Relaxed structures from a DFT study of a vacancy of O at the 180° domain wall on (010) in polar orthorhombic (Pca21) HfO2

They can include metastable forms and reference structures, such as a clean host or a free molecule. Learned potentials proposed many of the starting structures, and made any amorphous part.

The defect with the wall at one place (Hf56O111, charge +2), relaxed in r2SCAN+rVV10:
167
Lattice="5.1112 5.1266 0 -5.1112 5.1266 0 0.0002 0.0001 34.3494" pbc="T T T"
O -1.256 1.331 0.246
O -3.813 6.339 0.25
O 1.299 6.339 0.25
O -1.256 6.457 0.249
Hf 0.064 2.736 1.147
Hf -2.491 4.939 1.149
Hf 2.62 4.939 1.149
Hf 0.065 7.862 1.147
O -3.139 3.185 2.045
O 1.972 3.185 2.045
O -0.582 4.493 2.045
O -0.581 9.619 2.045
O -0.588 1.923 2.852
O -3.141 5.758 2.853
O 1.97 5.758 2.853
O -0.587 7.05 2.853
Hf 0.059 0.175 3.785
Hf 0.059 5.301 3.785
Hf -2.496 7.51 3.786
Hf 2.615 7.51 3.787
O -1.225 3.805 4.668
O -3.78 3.883 4.667
O 1.332 3.883 4.667
O -1.225 8.932 4.668
O -1.225 1.242 5.143
O -3.782 6.447 5.142
O -1.225 6.369 5.143
O 1.329 6.447 5.143
Hf 0.058 2.742 6.03
Hf -2.498 4.951 6.031
Hf 2.613 4.951 6.031
Hf 0.058 7.868 6.03
O -3.147 3.202 6.957
O 1.964 3.202 6.957
O -0.589 4.494 6.957
O -0.589 9.621 6.957
O -0.594 1.94 7.764
O -3.147 5.759 7.764
O 1.964 5.759 7.765
O -0.594 7.067 7.765
Hf 0.052 0.187 8.667
Hf 0.052 5.314 8.667
Hf -2.503 7.516 8.669
Hf 2.607 7.515 8.669
O 1.285 3.793 9.56
O -1.272 3.914 9.558
O 3.839 3.914 9.559
O 1.285 8.919 9.56
O 1.313 1.357 10.05
O -1.242 6.35 10.053
O 3.869 6.35 10.052
O 1.312 6.484 10.051
Hf -0.017 2.754 10.894
Hf -2.573 4.957 10.898
Hf 2.538 4.958 10.898
Hf -0.017 7.88 10.897
O -4.481 4.501 11.85
O -1.921 3.214 11.85
O 3.187 3.213 11.85
O 0.631 4.501 11.851
O 0.602 1.947 12.65
O -1.961 5.767 12.657
O 3.152 5.771 12.652
O 0.596 7.076 12.655
Hf -0.053 0.198 13.531
Hf -0.054 5.316 13.535
Hf -2.612 7.527 13.533
Hf 2.503 7.531 13.535
O 1.235 3.815 14.474
O -1.315 3.902 14.48
O 3.791 3.904 14.471
O 1.24 8.956 14.473
O -1.335 1.352 14.934
O 1.219 6.38 14.939
O -1.338 6.477 14.944
O 1.215 1.254 14.951
Hf -0.052 2.752 15.799
Hf -2.607 4.978 15.791
Hf 2.504 4.973 15.777
Hf -0.054 7.893 15.77
O -1.925 3.255 16.789
O 3.192 3.256 16.803
O 0.623 4.485 16.777
O 0.621 9.612 16.794
O 3.147 5.792 17.52
O 0.582 7.077 17.53
O 0.582 1.945 17.594
O -1.997 5.803 17.558
Hf -0.098 0.193 18.439
Hf -0.089 5.353 18.406
Hf 2.431 7.532 18.403
Hf -2.644 7.561 18.444
O -1.356 3.94 19.37
O 1.189 3.857 19.385
O 3.747 3.941 19.445
O 1.204 8.958 19.415
O 1.171 6.339 19.841
O -1.369 6.53 19.835
O 3.694 6.505 19.786
O 1.151 1.309 19.983
Hf -0.182 2.819 20.574
Hf -2.627 5.011 20.738
Hf 2.49 4.973 20.735
Hf -0.045 7.879 20.736
O -1.878 3.307 21.731
O -4.401 4.516 21.77
O -1.77 8.466 21.833
O 0.766 4.134 21.863
O 3.407 5.922 22.326
O -1.897 5.881 22.401
O 0.713 6.903 22.36
Hf 4.941 5.102 23.449
Hf -0.072 5.244 23.402
Hf 2.489 7.503 23.401
Hf -2.505 7.562 23.471
O 1.187 3.695 24.343
O -1.392 3.911 24.304
O 1.16 8.794 24.341
O 1.164 1.189 24.394
O 3.721 3.88 24.416
O 1.195 6.27 24.712
O 3.74 6.429 24.738
O -1.347 6.456 24.759
Hf -0.116 2.702 25.696
Hf -2.669 4.942 25.704
Hf 2.434 4.944 25.782
Hf -0.06 7.79 25.769
O -1.957 3.222 26.607
O 0.591 4.432 26.634
O 0.603 9.588 26.587
O 3.193 3.208 26.655
O 0.734 1.817 27.251
O -1.871 5.777 27.331
O 3.241 5.805 27.363
O 0.713 6.968 27.365
Hf -0.03 0.148 28.36
Hf -0.034 5.267 28.383
Hf -2.581 7.489 28.364
Hf 2.535 7.507 28.382
O 1.233 3.76 29.212
O -1.323 3.882 29.224
O 3.794 3.884 29.222
O 1.231 8.901 29.209
O -1.289 1.31 29.676
O -3.864 6.345 29.655
O 1.262 6.349 29.686
O -1.3 6.432 29.676
Hf -0.036 2.722 30.632
Hf -2.6 4.937 30.632
Hf 2.522 4.932 30.626
Hf -0.038 7.85 30.627
O -1.942 3.179 31.504
O 0.616 4.483 31.503
O -1.939 8.302 31.507
O 0.616 9.609 31.504
O 0.661 1.905 32.301
O -1.903 5.753 32.304
O 3.21 5.756 32.301
O 0.65 7.038 32.308
Hf -0.001 0.166 33.266
Hf -0.001 5.294 33.264
Hf -2.555 7.5 33.268
Hf 2.553 7.499 33.265
O -1.228 3.768 34.107
O -3.782 3.902 34.107
O 1.329 3.902 34.105
O -1.227 8.895 34.109

The defect with the wall at one place (Hf56O111, charge +2), relaxed in r2SCAN+rVV10:
167
Lattice="5.1112 5.1266 0 -5.1112 5.1266 0 0.0002 0.0001 34.3494" pbc="T T T"
O -1.252 1.359 0.245
O -3.809 6.352 0.247
O 1.303 6.351 0.249
O -1.252 6.485 0.246
Hf 0.078 2.756 1.09
Hf -2.478 4.959 1.093
Hf 2.634 4.959 1.093
Hf 0.078 7.881 1.093
O -3.127 3.215 2.046
O 1.981 3.216 2.046
O -0.57 4.503 2.047
O -0.569 9.63 2.045
O -0.541 1.948 2.846
O -3.091 5.773 2.848
O 2.022 5.769 2.852
O -0.535 7.078 2.85
Hf 0.115 0.2 3.727
Hf 0.116 5.318 3.731
Hf -2.442 7.533 3.731
Hf 2.674 7.529 3.729
O -1.173 3.817 4.67
O -3.73 3.906 4.667
O 1.377 3.905 4.677
O -1.178 8.958 4.669
O -1.154 1.257 5.147
O -1.157 6.382 5.135
O -3.714 6.481 5.13
O 1.4 6.48 5.14
Hf 0.114 2.755 5.996
Hf -2.443 4.976 5.973
Hf 2.669 4.981 5.988
Hf 0.116 7.895 5.966
O -3.13 3.259 7
O 1.986 3.257 6.985
O -0.562 4.487 6.974
O -0.56 9.615 6.99
O -3.086 5.795 7.716
O -0.52 7.08 7.726
O -0.52 1.948 7.791
O 2.059 5.806 7.755
Hf 0.16 0.195 8.635
Hf -2.406 2.437 8.641
Hf 0.15 5.355 8.602
Hf -2.37 7.535 8.599
O -3.686 3.944 9.642
O -1.128 3.86 9.582
O 1.416 3.943 9.567
O -1.143 8.961 9.611
O -1.111 6.341 10.037
O -3.632 6.508 9.982
O 1.43 6.534 10.032
O -1.089 1.311 10.181
Hf 0.244 2.821 10.771
Hf -2.429 4.976 10.932
Hf 2.687 5.013 10.934
Hf 0.104 7.881 10.933
O 1.937 3.311 11.929
O -3.287 3.346 12.033
O 4.457 4.516 11.967
O -0.71 4.132 12.061
O -3.351 5.927 12.519
O 1.956 5.885 12.595
O -0.655 6.901 12.555
Hf -4.879 5.101 13.644
Hf 0.134 5.245 13.598
Hf -2.429 7.504 13.597
Hf 2.567 7.563 13.666
O -1.125 3.695 14.54
O 1.453 3.912 14.501
O -1.098 8.794 14.537
O -1.102 1.188 14.588
O -3.659 3.88 14.614
O -1.133 6.269 14.908
O -3.678 6.429 14.934
O 1.409 6.457 14.954
Hf 0.177 2.701 15.892
Hf 2.731 4.943 15.9
Hf -2.373 4.944 15.978
Hf 0.121 7.789 15.965
O 2.018 3.222 16.803
O -0.53 4.43 16.831
O -0.542 9.587 16.782
O -3.133 3.209 16.852
O -0.676 1.815 17.445
O 1.93 5.777 17.526
O -3.182 5.805 17.558
O -0.654 6.967 17.56
Hf 0.089 0.148 18.556
Hf 0.094 5.266 18.578
Hf -2.475 7.506 18.578
Hf 2.64 7.488 18.559
O -1.173 3.758 19.407
O -3.735 3.883 19.418
O 1.383 3.881 19.42
O -1.172 8.9 19.404
O -1.187 1.217 19.851
O -1.202 6.348 19.882
O -3.762 6.435 19.872
O 1.36 6.431 19.871
Hf 0.095 2.721 20.827
Hf -2.462 4.931 20.822
Hf 2.66 4.936 20.827
Hf 0.097 7.849 20.822
O -3.113 3.174 21.702
O 2.001 3.178 21.699
O -0.557 4.481 21.698
O -0.557 9.608 21.699
O -0.602 1.903 22.496
O -3.151 5.755 22.496
O 1.962 5.752 22.499
O -0.591 7.037 22.503
Hf 0.06 0.165 23.462
Hf 0.06 5.293 23.459
Hf -2.494 7.498 23.46
Hf 2.614 7.498 23.463
O 1.286 3.766 24.302
O -1.271 3.901 24.3
O 3.841 3.901 24.301
O 1.286 8.894 24.304
O 1.315 1.33 24.791
O -1.24 6.338 24.794
O 3.872 6.339 24.794
O 1.314 6.456 24.793
Hf -0.005 2.735 25.691
Hf -2.561 4.938 25.694
Hf 2.55 4.938 25.693
Hf -0.006 7.861 25.692
O -1.913 3.184 26.589
O -4.471 4.492 26.589
O 0.64 4.492 26.589
O -1.913 8.311 26.59
O 0.647 1.923 27.396
O -1.911 5.758 27.397
O 3.2 5.758 27.397
O 0.647 7.049 27.396
Hf 0 0.174 28.329
Hf 0 5.301 28.329
Hf -2.555 7.51 28.331
Hf 2.556 7.51 28.331
O 1.284 3.805 29.212
O -1.272 3.883 29.212
O 3.839 3.883 29.212
O 1.285 8.931 29.212
O -1.27 1.321 29.686
O -3.826 6.369 29.687
O -1.27 6.447 29.686
O 1.285 6.369 29.687
Hf 0.002 2.742 30.574
Hf -2.553 4.952 30.576
Hf 2.558 4.952 30.576
Hf 0.002 7.869 30.574
O -1.904 3.202 31.502
O -4.462 4.495 31.501
O 0.649 4.495 31.501
O -1.904 8.329 31.502
O 0.654 1.941 32.309
O -1.903 5.76 32.309
O 3.208 5.76 32.309
O 0.655 7.068 32.309
Hf 0.008 0.188 33.212
Hf 0.009 5.315 33.211
Hf -2.547 7.517 33.213
Hf 2.564 7.517 33.213
O -1.224 3.794 34.104
O -3.779 3.915 34.103
O 1.333 3.915 34.103
O -1.225 8.92 34.105

The defect with the wall at one place (Hf56O111, charge +2), relaxed in r2SCAN+rVV10:
167
Lattice="5.1112 5.1266 0 -5.1112 5.1266 0 0.0002 0.0001 34.3494" pbc="T T T"
O -1.279 1.344 0.249
O -1.279 6.471 0.249
O -3.835 6.346 0.251
O 1.276 6.346 0.25
Hf 0.044 2.745 1.122
Hf -2.512 4.949 1.124
Hf 2.599 4.949 1.123
Hf 0.044 7.872 1.121
O -3.161 3.199 2.046
O 1.95 3.199 2.046
O -0.603 4.499 2.046
O -0.604 9.625 2.046
O -0.596 1.939 2.854
O -3.149 5.763 2.855
O 1.962 5.763 2.854
O -0.596 7.066 2.853
Hf 0.049 0.185 3.759
Hf 0.049 5.313 3.759
Hf -2.506 7.52 3.761
Hf 2.605 7.519 3.761
O -1.242 3.818 4.668
O -3.796 3.891 4.668
O 1.315 3.893 4.667
O -1.241 8.943 4.669
O -1.232 1.251 5.142
O 1.323 1.333 5.143
O -1.232 6.377 5.144
O 1.323 6.46 5.143
Hf 0.044 2.752 6.002
Hf -2.512 4.962 6.005
Hf 2.6 4.963 6.007
Hf 0.044 7.877 6.007
O -3.163 3.219 6.96
O 1.948 3.218 6.958
O -0.607 4.499 6.96
O -0.605 9.625 6.959
O -0.595 1.956 7.761
O -3.152 5.767 7.767
O 1.963 5.765 7.768
O -0.596 7.08 7.768
Hf 0.048 0.202 8.64
Hf 0.049 5.322 8.645
Hf -2.511 7.523 8.643
Hf 2.607 7.529 8.645
O 1.28 3.799 9.56
O -1.27 3.919 9.566
O 3.835 3.922 9.556
O 1.285 8.939 9.561
O 3.871 6.359 10.048
O 1.312 1.372 10.062
O -1.243 6.358 10.058
O 1.313 6.503 10.05
Hf -0.023 2.759 10.889
Hf -2.579 4.972 10.881
Hf 2.532 4.969 10.866
Hf -0.027 7.899 10.859
O 0.626 4.508 11.845
O -1.921 3.234 11.857
O 3.193 3.237 11.871
O -4.488 4.508 11.861
O 3.141 5.777 12.626
O 0.578 7.096 12.636
O 0.578 1.96 12.697
O -2.002 5.789 12.663
Hf -0.085 0.196 13.525
Hf -0.075 5.358 13.492
Hf 2.446 7.529 13.491
Hf -2.629 7.558 13.531
O -1.341 3.936 14.449
O 1.204 3.864 14.464
O 3.763 3.936 14.525
O 1.219 8.965 14.495
O 1.189 6.343 14.929
O -1.352 6.528 14.924
O 3.712 6.502 14.876
O 1.169 1.315 15.072
Hf -0.167 2.821 15.655
Hf -2.613 5.011 15.82
Hf 2.505 4.971 15.816
Hf -0.029 7.881 15.818
O -1.865 3.307 16.813
O 0.782 4.132 16.947
O -4.388 4.518 16.851
O -1.751 8.47 16.919
O 3.408 5.922 17.41
O 0.719 6.902 17.444
O -1.89 5.883 17.483
Hf 4.942 5.099 18.528
Hf -0.069 5.244 18.483
Hf 2.493 7.504 18.483
Hf -2.503 7.563 18.551
O 1.187 3.693 19.427
O -1.39 3.913 19.386
O 1.16 8.793 19.423
O 1.165 1.187 19.47
O 3.721 3.88 19.5
O 1.196 6.269 19.794
O 3.741 6.428 19.82
O -1.347 6.457 19.84
Hf -0.117 2.702 20.778
Hf -2.67 4.943 20.785
Hf 2.434 4.943 20.864
Hf -0.06 7.789 20.851
O -1.956 3.224 21.69
O 3.196 3.21 21.741
O 0.593 4.429 21.719
O 0.604 9.586 21.67
O 0.735 1.813 22.328
O -1.872 5.779 22.41
O 3.239 5.808 22.442
O 0.711 6.965 22.444
Hf -0.037 0.146 23.44
Hf -2.588 7.489 23.445
Hf -0.042 5.265 23.463
Hf 2.527 7.508 23.463
O 1.222 3.755 24.299
O -1.334 3.886 24.312
O 3.783 3.888 24.31
O 1.22 8.896 24.296
O -3.873 6.338 24.733
O -1.297 1.315 24.754
O 1.254 6.343 24.765
O -1.308 6.437 24.754
Hf -0.043 2.719 25.717
Hf -2.607 4.939 25.717
Hf 2.515 4.934 25.712
Hf -0.045 7.847 25.712
O -1.928 3.195 26.608
O 0.63 4.466 26.607
O -1.925 8.318 26.611
O 0.629 9.592 26.608
O 0.668 1.882 27.366
O -1.897 5.774 27.37
O 3.217 5.777 27.367
O 0.656 7.016 27.374
Hf -0.021 0.16 28.354
Hf -0.021 5.287 28.351
Hf -2.575 7.505 28.356
Hf 2.532 7.505 28.353
O 1.25 3.786 29.217
O -1.306 3.882 29.216
O 3.805 3.883 29.218
O 1.25 8.914 29.218
O -1.294 1.312 29.681
O -3.851 6.358 29.684
O -1.294 6.438 29.684
O 1.261 6.357 29.684
Hf -0.031 2.733 30.602
Hf -2.586 4.941 30.604
Hf 2.525 4.941 30.605
Hf -0.03 7.859 30.603
O -1.937 3.187 31.505
O 3.174 3.187 31.505
O 0.616 4.489 31.505
O 0.616 9.616 31.505
O 0.633 1.925 32.309
O -1.924 5.756 32.31
O 3.187 5.757 32.309
O 0.633 7.051 32.309
Hf -0.018 0.177 33.24
Hf -0.019 5.303 33.24
Hf -2.574 7.508 33.241
Hf 2.537 7.508 33.242
O -1.251 3.781 34.109
O -3.805 3.908 34.107
O 1.306 3.908 34.107
O -1.251 8.908 34.109

The defect with the wall at one place (Hf56O111, charge +2), relaxed in r2SCAN+rVV10:
167
Lattice="5.1112 5.1266 0 -5.1112 5.1266 0 0.0002 0.0001 34.3494" pbc="T T T"
O -1.288 1.347 0.247
O -3.845 6.349 0.25
O 1.266 6.349 0.25
O -1.288 6.473 0.247
Hf 0.033 2.748 1.121
Hf -2.523 4.953 1.124
Hf 2.589 4.953 1.124
Hf 0.033 7.875 1.121
O -3.176 3.205 2.047
O 1.935 3.205 2.047
O -0.617 4.501 2.047
O -0.618 9.628 2.047
O -0.612 1.944 2.852
O -3.164 5.768 2.853
O 1.947 5.768 2.853
O -0.612 7.07 2.852
Hf 0.033 0.191 3.759
Hf 0.034 5.318 3.758
Hf -2.522 7.526 3.761
Hf 2.589 7.525 3.761
O -1.259 3.821 4.673
O -3.813 3.9 4.672
O 1.298 3.901 4.672
O -1.259 8.948 4.673
O -1.249 1.252 5.141
O 1.305 1.345 5.14
O -1.249 6.378 5.14
O 1.305 6.472 5.141
Hf 0.022 2.756 6.007
Hf -2.535 4.972 6.008
Hf 2.577 4.973 6.01
Hf 0.021 7.882 6.008
O -3.213 3.244 6.982
O 1.901 3.243 6.98
O -0.655 4.489 6.981
O 4.46 4.491 6.98
O -0.639 7.071 7.749
O -0.635 1.948 7.753
O -3.192 5.795 7.75
O 1.923 5.792 7.752
Hf 0.03 0.205 8.647
Hf 0.026 5.327 8.648
Hf -2.528 7.537 8.649
Hf 2.586 7.544 8.65
O -1.271 3.834 9.595
O -3.818 3.922 9.591
O 1.287 3.91 9.587
O -1.264 8.96 9.585
O 1.307 6.489 10.048
O -1.244 1.266 10.063
O 1.312 1.355 10.065
O -1.246 6.392 10.055
Hf 0.025 2.766 10.91
Hf -2.532 4.989 10.914
Hf 2.576 4.978 10.887
Hf 0.022 7.899 10.889
O 1.934 3.241 11.882
O -3.202 3.257 11.887
O -0.634 4.513 11.873
O 4.47 4.516 11.893
O 1.923 5.799 12.642
O -0.59 1.98 12.705
O -3.165 5.784 12.728
O -0.622 7.118 12.669
Hf 0.041 0.189 13.549
Hf 0.037 5.373 13.517
Hf 2.564 7.518 13.533
Hf -2.518 7.552 13.56
O -1.293 3.948 14.444
O 1.254 3.85 14.453
O 3.823 3.916 14.516
O 1.276 8.934 14.507
O 3.839 6.344 14.926
O -1.236 6.376 14.962
O 1.313 6.468 14.968
O 1.303 1.43 15.085
Hf -0.128 2.823 15.643
Hf 2.547 4.943 15.817
Hf -2.577 4.995 15.83
Hf 0.004 7.876 15.825
O -1.872 3.245 16.785
O -4.422 4.57 16.819
O 0.747 4.174 16.913
O -1.788 8.406 16.877
O -1.9 5.83 17.524
O 3.335 5.85 17.476
O 0.675 6.944 17.496
Hf 4.966 5.105 18.543
Hf -0.045 5.243 18.496
Hf 2.508 7.49 18.493
Hf -2.471 7.538 18.557
O 1.22 3.696 19.405
O -1.361 3.891 19.381
O 1.189 8.808 19.417
O 1.186 1.197 19.491
O 3.757 3.859 19.49
O 1.225 6.275 19.814
O 3.773 6.418 19.833
O -1.32 6.438 19.859
Hf -0.084 2.7 20.773
Hf -2.642 4.931 20.788
Hf -0.033 7.787 20.85
Hf 2.464 4.933 20.859
O -1.935 3.213 21.688
O 0.614 4.429 21.71
O -1.899 8.325 21.735
O 0.623 9.585 21.668
O 0.742 1.813 22.336
O -1.866 5.768 22.419
O 3.245 5.797 22.447
O 0.715 6.967 22.454
Hf -0.023 0.143 23.442
Hf -2.574 7.485 23.445
Hf -0.027 5.261 23.462
Hf 2.541 7.503 23.463
O 1.235 3.752 24.298
O -1.32 3.881 24.311
O 3.796 3.883 24.309
O 1.234 8.893 24.296
O -3.86 6.336 24.736
O -1.284 1.31 24.755
O 1.266 6.339 24.766
O -1.294 6.432 24.756
Hf -0.032 2.717 25.716
Hf -2.596 4.936 25.717
Hf 2.526 4.93 25.711
Hf -0.034 7.844 25.711
O -1.919 3.191 26.607
O 0.639 4.464 26.607
O -1.917 8.314 26.61
O 0.637 9.591 26.607
O 0.673 1.88 27.367
O -1.892 5.773 27.37
O 3.222 5.776 27.366
O 0.661 7.014 27.374
Hf -0.018 0.159 28.353
Hf -0.017 5.286 28.351
Hf -2.572 7.504 28.355
Hf 2.536 7.504 28.352
O 1.252 3.785 29.216
O -1.305 3.881 29.215
O 3.807 3.883 29.217
O 1.252 8.912 29.217
O -1.293 1.311 29.681
O -3.85 6.358 29.683
O -1.292 6.437 29.683
O 1.262 6.357 29.683
Hf -0.031 2.733 30.601
Hf -2.586 4.941 30.603
Hf 2.525 4.941 30.604
Hf -0.03 7.859 30.601
O -1.94 3.187 31.504
O 3.171 3.187 31.504
O 0.613 4.491 31.503
O 0.613 9.617 31.504
O 0.628 1.926 32.308
O -1.93 5.758 32.309
O 3.181 5.758 32.309
O 0.628 7.052 32.309
Hf -0.026 0.179 33.238
Hf -0.026 5.305 33.238
Hf -2.582 7.511 33.24
Hf 2.53 7.511 33.24
O -1.26 3.784 34.109
O -3.814 3.91 34.107
O 1.297 3.91 34.107
O -1.26 8.911 34.109

The defect with the wall at one place (Hf56O111, charge +2), relaxed in r2SCAN+rVV10:
167
Lattice="5.1112 5.1266 0 -5.1112 5.1266 0 0.0002 0.0001 34.3494" pbc="T T T"
O -1.224 1.341 0.244
O -3.781 6.343 0.246
O 1.33 6.343 0.246
O -1.224 6.468 0.244
Hf 0.098 2.743 1.118
Hf -2.457 4.947 1.12
Hf 2.654 4.947 1.12
Hf 0.098 7.869 1.117
O -3.108 3.198 2.043
O 2.003 3.198 2.043
O -0.55 4.496 2.042
O -0.55 9.623 2.042
O -0.542 1.937 2.847
O -3.094 5.763 2.848
O 2.016 5.763 2.848
O -0.542 7.063 2.847
Hf 0.106 0.184 3.755
Hf 0.106 5.311 3.754
Hf -2.449 7.519 3.756
Hf 2.661 7.519 3.757
O -1.184 3.814 4.668
O -3.739 3.894 4.667
O 1.372 3.895 4.667
O -1.185 8.94 4.668
O -1.175 1.245 5.135
O -1.175 6.372 5.136
O -3.732 6.465 5.134
O 1.38 6.464 5.136
Hf 0.098 2.75 6.001
Hf -2.458 4.965 6.005
Hf 2.653 4.965 6.005
Hf 0.098 7.875 6.004
O -3.134 3.236 6.977
O 1.975 3.237 6.977
O -0.577 4.482 6.978
O -0.576 9.609 6.976
O -0.559 1.935 7.742
O -3.11 5.789 7.743
O 2.004 5.784 7.747
O -0.554 7.064 7.746
Hf 0.113 0.2 8.641
Hf 0.114 5.317 8.645
Hf -2.443 7.536 8.645
Hf 2.672 7.533 8.643
O -1.176 3.815 9.588
O -3.732 3.912 9.585
O 1.375 3.91 9.594
O -1.18 8.955 9.587
O -1.157 6.383 10.047
O -3.715 6.485 10.042
O 1.399 6.485 10.05
O -1.155 1.256 10.058
Hf 0.11 2.756 10.912
Hf -2.446 4.979 10.892
Hf 2.664 4.983 10.903
Hf 0.112 7.896 10.883
O -3.132 3.259 11.909
O 1.986 3.256 11.898
O -0.56 4.495 11.882
O -0.565 9.619 11.902
O -3.097 5.795 12.637
O -0.537 7.089 12.648
O -0.533 1.955 12.705
O 2.039 5.807 12.667
Hf 0.128 5.364 13.518
Hf -2.392 7.536 13.521
Hf 0.134 0.199 13.552
Hf 2.681 7.56 13.557
O -3.717 3.936 14.538
O -1.156 3.873 14.475
O 1.394 3.943 14.465
O -1.169 8.97 14.524
O -3.662 6.495 14.91
O -1.132 6.357 14.972
O 1.403 6.522 14.954
O -1.125 1.326 15.084
Hf 0.216 2.833 15.666
Hf -2.453 4.97 15.833
Hf 0.085 7.889 15.844
Hf 2.663 5.015 15.852
O 1.966 3.269 16.793
O 4.491 4.567 16.846
O -3.227 3.293 16.878
O -0.666 4.197 16.92
O 1.924 5.827 17.548
O -3.324 5.867 17.487
O -0.644 6.987 17.529
Hf 0.027 5.273 18.526
Hf -2.513 7.501 18.511
Hf -4.97 5.134 18.578
Hf 2.463 7.546 18.574
O 1.233 3.73 19.36
O -1.341 3.909 19.388
O 3.806 3.884 19.429
O -1.169 1.299 19.493
O 1.223 8.843 19.484
O -1.253 6.329 19.85
O -3.788 6.415 19.865
O 1.294 6.429 19.892
Hf -0.021 2.702 20.789
Hf -2.556 4.944 20.839
Hf 2.515 4.914 20.773
Hf -0.074 7.809 20.875
O -1.898 3.16 21.665
O 0.664 4.452 21.669
O -1.943 8.301 21.7
O 0.646 9.579 21.698
O 3.303 5.803 22.343
O 0.697 1.88 22.449
O -1.843 5.767 22.469
O 0.687 6.991 22.487
Hf 0.017 0.152 23.444
Hf 2.57 7.493 23.443
Hf 0.018 5.258 23.464
Hf -2.552 7.492 23.471
O 1.275 3.763 24.308
O -1.282 3.867 24.297
O 3.829 3.881 24.289
O 1.284 8.892 24.299
O -1.263 1.3 24.733
O -3.813 6.335 24.764
O 1.311 6.33 24.759
O -1.248 6.423 24.769
Hf 0.001 2.709 25.714
Hf -2.547 4.927 25.714
Hf 2.566 4.927 25.716
Hf 0.014 7.841 25.705
O -1.876 3.182 26.604
O -4.433 4.46 26.605
O 0.677 4.456 26.605
O -1.872 8.309 26.601
O 0.71 1.882 27.37
O -1.853 5.764 27.375
O 3.272 5.772 27.364
O 0.711 7.006 27.364
Hf 0.03 5.282 28.349
Hf 0.033 0.155 28.352
Hf -2.524 7.499 28.351
Hf 2.586 7.498 28.353
O 1.303 3.782 29.213
O -1.254 3.876 29.213
O 3.857 3.877 29.212
O 1.303 8.907 29.214
O -1.242 1.306 29.68
O -3.797 6.353 29.681
O -1.241 6.434 29.68
O 1.313 6.352 29.678
Hf 0.023 2.728 30.599
Hf -2.532 4.937 30.601
Hf 2.578 4.936 30.601
Hf 0.022 7.855 30.599
O -1.884 3.183 31.501
O -4.443 4.486 31.5
O 0.668 4.486 31.5
O -1.884 8.31 31.501
O 0.688 1.921 32.305
O -1.87 5.753 32.305
O 3.241 5.753 32.305
O 0.688 7.047 32.304
Hf 0.035 0.174 33.236
Hf 0.036 5.3 33.236
Hf -2.52 7.505 33.238
Hf 2.591 7.505 33.238
O -1.196 3.778 34.104
O -3.751 3.905 34.102
O 1.361 3.905 34.102
O -1.196 8.905 34.104
